r2SCAN meta-GGA run on Ba4Ga2Al3 [C2/m, #12] finished: E_form = -0.31 eV atom⁻¹